DFT results

Calculations on the etch step (*O)SiCl3 + Cl2(g) → *OCl + SiCl4(g) (Cl2 breaking the last Si-O back bond; once the site has reacted with 2 HCl) on (101) surface of α-cristobalite SiO2 with 4.9 chlorine atoms per square nanometer (simulation box with 1.63 nm² in-plane area) with transition-state theory on rev-vdW-DF2//r2SCAN+rVV10 (remark: r2SCAN+rVV10 missed its lab check on barriers; a lower path may exist) yield a base-10 logarithm of the reaction rate in s⁻¹ per unoccupied site, starting from the gaseous reactant at 1 Torr and 25 °C of -35.3, a base-10 logarithm of the reaction rate in s⁻¹ per unoccupied site, starting from the gaseous reactant at 1 Torr and 250 °C of -19.2, a base-10 logarithm of the reaction rate in s⁻¹ per unoccupied site, starting from the gaseous reactant at 1 Torr and 600 °C of -10.5, a base-10 logarithm of the first-order rate constant in s⁻¹ for reaction of the adsorbed reactant at 25 °C of -29.9, a base-10 logarithm of the first-order rate constant in s⁻¹ for reaction of the adsorbed reactant at 250 °C of -12.2 and a base-10 logarithm of the first-order rate constant in s⁻¹ for reaction of the adsorbed reactant at 600 °C of -2.8.